Calculated properties

[ωB97M-V/SMD//B3LYP-D4] H₃PO₄ attack on a ZrF₃-OZr(OH)₃ cluster representing ZrO₂ with Zr–O bond rupture in aqueous medium, 3 extra explicit H2O, [etchant] = 1 M, incoming ligand coordinates to the metal first (remark: this method missed its lab check; includes the metal's uptake of water; the metal may hold too few waters; forms with a further bridge, which can be much lower, were left out): Gibbs energy of the fourth transition state relative to the separated reactants (Zr-O breaks, 25 °C) = -102.0 kJ/mol, Gibbs energy of the product complex relative to the separated reactants (25 °C) = -102.6 kJ/mol
[ωB97M-V/C-PCM//B3LYP-D4] Cd(OH)(H₂O)₂-TeH + Br₂ reaction in water (Cd–Te bond oxidation, cluster model of CdTe), reactants plus 3 explicit H2O, etchant conc. 1 M, multistep oxidative route (remark: this method missed its lab check; in ωB97M-V/SMD it lies below a neighboring minimum, so is no barrier from that side; the vibrations don't confirm a saddle; a structure keeps a stray imaginary mode; includes the metal's uptake of water; the metal may hold too few waters): Gibbs energy of the fourth transition state relative to the separated reactants (Cd-Br forms and Cd-Te breaks, 25 °C) = -163.6 kJ/mol
[PBE0-D3(BJ)/SMD//B3LYP-D4] silicon nitride wet-etch step in which two HF molecules cleave the Si-N bond of the model cluster Si(NH₂)F₂-NHSiH₃ in water, 1 M pre-complexed etchant, +3 explicit H2O, associative route (remark: this method missed its lab check; no saddle was found, so a constrained structure stands in for it): Gibbs energy of the fourth transition state relative to the separated reactants (Si-N breaks, 25 °C) = -55.8 kJ/mol
[ωB97M-V/SMD//B3LYP-D4] HF attack on a SiF₃-OSi(OH)₃ cluster representing SiO₂ with Si–O bond rupture in aqueous medium, 4 additional explicit H₂O, etchant at 1 mol L⁻¹, associative reaction path (remark: this method missed its lab check): Gibbs energy of the fourth transition state relative to the separated reactants (Si-O breaks, 25 °C) = 11.0 kJ/mol, Gibbs energy of the product complex relative to the separated reactants (25 °C) = -0.2 kJ/mol
[PBE0-D3(BJ)/SMD//B3LYP-D4] Si–N bond rupture upon HF attack on the silicon nitride model compound SiF₃-N(SiH₃)₂ in aqueous media, 1 extra explicit H2O, 1 M etchant, associative mechanism (remark: this method missed its lab check; no saddle was found, so a constrained structure stands in for it): Gibbs energy of the fourth transition state relative to the separated reactants (Si-N breaks, 25 °C) = 10.0 kJ/mol
[r2SCAN-D4/SMD//B3LYP-D4] the aqueous cleavage of the Si-N bond of SiF3-NHSi(NH2)3 (a cluster model of silicon nitride) by acid hydrolysis with H3O⁺, 3 further explicit waters, etchant at 1 mol/L, associative path (remark: this method missed its lab check): Gibbs energy of the fourth transition state relative to the separated reactants (Si-N breaks, 25 °C) = -31.5 kJ/mol, Gibbs energy of the product complex relative to the separated reactants (25 °C) = -70.9 kJ/mol
[PBE0-D3(BJ)/SMD//B3LYP-D4] the aqueous cleavage of the Ge-O bond of Ge(OH)3-OSiH3 (a cluster model of SiGe's oxide) by oxalic acid, 3 further explicit waters, etchant at 1 mol/L, associative path (remark: this method missed its lab check; in ωB97M-V/SMD it lies below a neighboring minimum, so is no barrier from that side): Gibbs energy of the fourth transition state relative to the separated reactants (H transfer, 25 °C) = 8.8 kJ/mol, Gibbs energy of the sixth transition state relative to the separated reactants (H transfer, 25 °C) = 32.4 kJ/mol
[LC-ωPBE-D3(BJ)/SMD//B3LYP-D4] Si–N bond-breaking step in the wet etching of SiCN (modeled by the Si(CH₃)(NH₂)₂-NHSiH₃ cluster) by aqueous HF with H₃PO₄, 1 M pre-complexed etchant, +3 explicit H2O, associative route (remark: this method missed its lab check): Gibbs energy of the fourth transition state relative to the separated reactants (Si-N breaks, 25 °C) = -69.0 kJ/mol, Gibbs energy of the product complex relative to the separated reactants (25 °C) = -119.8 kJ/mol
[ωB97M-V/C-PCM//B3LYP-D4] aqueous Si–N cleavage of the Si(NH₂)₃-NHSiH₃ cluster model of SiN_x with water as the reactant and H₃PO₄ as the promoter, 3 additional explicit H₂O, etchant at 1 mol L⁻¹, associative reaction path (remark: this method missed its lab check): Gibbs energy of the fourth transition state relative to the separated reactants (H transfer, 25 °C) = -7.4 kJ/mol, Gibbs energy of the fourth intermediate relative to the separated reactants (adduct, 25 °C) = -28.9 kJ/mol, Gibbs energy of the fifth transition state relative to the separated reactants (Si-N breaks, 25 °C) = -17.3 kJ/mol
[LC-ωPBE-D3(BJ)/SMD//B3LYP-D4] aqueous-phase silicon–oxygen bond scission by H₃PO₄ with H₃O⁺ participation in silicon oxynitride modeled as the Si(NH₂)₂(OH)-OSiH₃ cluster, 1 M pre-complexed etchant, +3 explicit H2O, associative route (remark: this method missed its lab check; in ωB97M-V/SMD it lies below a neighboring minimum, so is no barrier from that side): Gibbs energy of the fourth transition state relative to the separated reactants (H transfer, 25 °C) = -37.4 kJ/mol, Gibbs energy of the sixth transition state relative to the separated reactants (H transfer, 25 °C) = -88.5 kJ/mol, Gibbs energy of the seventh transition state relative to the separated reactants (H transfer, 25 °C) = -73.3 kJ/mol
[PBE0-D3(BJ)/SMD//B3LYP-D4] the aqueous cleavage of the Si-H bond of SiF3-H by NH2O⁻, 3 further explicit waters, etchant at 1 mol/L, associative path (remark: this method missed its lab check): Gibbs energy of the fourth transition state relative to the separated reactants (Si-H breaks and H transfer, 25 °C) = -34.9 kJ/mol, Gibbs energy of the product complex relative to the separated reactants (25 °C) = -140.9 kJ/mol
[LC-ωPBE-D3(BJ)/SMD//B3LYP-D4] HF attack on a Si(OH)₃-OSi(OH)₃ cluster representing SiO₂ with Si–O bond rupture in aqueous medium, 1 extra explicit H2O, 1 M etchant, associative mechanism (remark: this method missed its lab check; in ωB97M-V/SMD it lies below a neighboring minimum, so is no barrier from that side): Gibbs energy of the fourth transition state relative to the separated reactants (Si-O breaks, 25 °C) = 38.4 kJ/mol
[PBE0-D3(BJ)/SMD//B3LYP-D4] the aqueous cleavage of the Si-Si bond of SiF3-SiF3 (a cluster model of silicon) by water, 3 further explicit waters, in pure water, associative path (remark: this method missed its lab check; in ωB97M-V/SMD it lies below a neighboring minimum, so is no barrier from that side): Gibbs energy of the fourth transition state relative to the separated reactants (H transfer, 25 °C) = 2.7 kJ/mol
[ωB97M-V/C-PCM//B3LYP-D4] the aqueous cleavage of the Si-Si bond of Si(OSiH3)2(SiH3)-SiH3 (a cluster model of silicon under its native oxide) by F⁻, 3 further explicit waters, etchant at 1 mol/L, associative path (remark: this method missed its lab check; in ωB97M-V/SMD it lies below a neighboring minimum, so is no barrier from that side): Gibbs energy of the fourth transition state relative to the separated reactants (H transfer, 25 °C) = 42.6 kJ/mol
[PBE0-D3(BJ)/SMD//B3LYP-D4] cleavage by OH⁻ with N(CH₃)₄⁺ of the Si–O bond of Si(NH₂)(OH)₂–OSiH₃, a silicon oxynitride cluster, in aqueous medium, 1 M pre-complexed etchant, +3 explicit H2O, associative route (remark: this method missed its lab check): Gibbs energy of the fourth transition state relative to the separated reactants (Si-O breaks, 25 °C) = 29.9 kJ/mol, Gibbs energy of the product complex relative to the separated reactants (25 °C) = -21.4 kJ/mol
[ωB97M-V/SMD//B3LYP-D4] the aqueous cleavage of the Hf-O bond of Hf(OH)3-OZr(OH)3 (a cluster model of doped or mixed HfO2) by H2O2 (keeping its O-O bond), 3 further explicit waters, etchant at 1 mol/L, a path on which the metal first binds the new group (remark: this method missed its lab check; includes the metal's uptake of water; the metal may hold too few waters; forms with a further bridge, which can be much lower, were left out): Gibbs energy of the fourth transition state relative to the separated reactants (Hf-O breaks and H transfer, 25 °C) = -56.1 kJ/mol, Gibbs energy of the product complex relative to the separated reactants (25 °C) = -76.8 kJ/mol
[ωB97M-V/SMD//B3LYP-D4] aqueous hydrolytic cleavage of Si-N in Si(NH₂)₂-NH within the Si(NH₂)₂NH(SiH₂NH)₃ ring, a model for silicon nitride, 3 additional explicit water molecules, pure water, associative mechanism (remark: this method missed its lab check): Gibbs energy of the fourth transition state relative to the separated reactants (Si-N breaks, 25 °C) = 32.1 kJ/mol, Gibbs energy of the product complex relative to the separated reactants (25 °C) = -34.6 kJ/mol
[PBE0-D3(BJ)/SMD//B3LYP-D4] Si–O cleavage reaction Si(CH₃)(OH)₂–OSi(OH)₃ + HF₂⁻ + NH₄⁺ in water (cluster model of low-κ OSG), 1 M pre-complexed etchant, +3 explicit H2O, associative route (remark: this method missed its lab check; in ωB97M-V/SMD it lies below a neighboring minimum, so is no barrier from that side): Gibbs energy of the fourth transition state relative to the separated reactants (Si-O breaks, 25 °C) = 49.4 kJ/mol
[PBE0-D3(BJ)/SMD//B3LYP-D4] cleavage of the Si-N bond in SiF₃-N(SiH₃)₂ (a Si3N4 model cluster) by aqueous F⁻, 4 additional explicit H₂O, etchant at 1 mol L⁻¹, associative reaction path (remark: this method missed its lab check): Gibbs energy of the fourth transition state relative to the separated reactants (Si-N breaks, 25 °C) = -25.3 kJ/mol, Gibbs energy of the product complex relative to the separated reactants (25 °C) = -54.0 kJ/mol
[ωB97M-V/C-PCM//B3LYP-D4] aqueous cleavage of the Si-Sb bond of SiF3-SbH2 (a cluster model of antimony-doped silicon) by F⁻, 3 additional explicit H₂O, etchant at 1 mol L⁻¹, associative reaction path (remark: this method missed its lab check): Gibbs energy of the fourth transition state relative to the separated reactants (H transfer, 25 °C) = -27.6 kJ/mol, Gibbs energy of the product complex relative to the separated reactants (25 °C) = -113.1 kJ/mol
[ωB97M-V/C-PCM//B3LYP-D4] HF₂⁻ attack on a SiF₃-OSiH₃ cluster representing SiO₂ with Si–O bond rupture in aqueous medium, 2 additional explicit H₂O, etchant at 1 mol L⁻¹, associative reaction path (remark: this method missed its lab check): Gibbs energy of the fourth transition state relative to the separated reactants (Si-O breaks, 25 °C) = -22.7 kJ/mol, Gibbs energy of the product complex relative to the separated reactants (25 °C) = -40.5 kJ/mol
[r2SCAN-D4/SMD//B3LYP-D4] aqueous cleavage of the Si-O bond of SiF3-OAl(OH)3⁻ (a cluster model of a silicate of Al) by F⁻, 3 additional explicit H₂O, etchant at 1 mol L⁻¹, associative reaction path (remark: this method missed its lab check; continuum solvation is poor at so high a charge; includes the metal's uptake of water; the metal may hold too few waters; forms with a further bridge, which can be much lower, were left out): Gibbs energy of the fourth transition state relative to the separated reactants (Si-O breaks, 25 °C) = 34.2 kJ/mol, Gibbs energy of the product complex relative to the separated reactants (25 °C) = 7.8 kJ/mol
[PBE0-D3(BJ)/SMD//B3LYP-D4] SiF₃–NHCH₃ + H2O (aqueous Si–N cleavage assisted by H₃PO₄, SiCN cluster model), 3 additional explicit H₂O, etchant at 1 mol L⁻¹, associative reaction path (remark: this method missed its lab check): Gibbs energy of the fourth transition state relative to the separated reactants (Si-O breaks and H transfer, 25 °C) = -9.7 kJ/mol, Gibbs energy of the fourth intermediate relative to the separated reactants (adduct, 25 °C) = -52.2 kJ/mol, Gibbs energy of the fifth transition state relative to the separated reactants (Si-N breaks, 25 °C) = -2.7 kJ/mol, Gibbs energy of the product complex relative to the separated reactants (25 °C) = -72.3 kJ/mol
[DLPNO-CCSD(T)/CBS//B3LYP-D4 plus ωB97M-V/SMD solvation] aqueous-phase acidic hydrolysis of the silicon–nitrogen bond by H₃O⁺ in silicon nitride modeled as the SiF₃-N(SiH₃)₂ cluster, 2 additional explicit H₂O, etchant at 1 mol L⁻¹, associative reaction path (remark: this method missed its lab check): Gibbs energy of the fourth transition state relative to the separated reactants (Si-N breaks, 25 °C) = 45.7 kJ/mol, Gibbs energy of the product complex relative to the separated reactants (25 °C) = -9.7 kJ/mol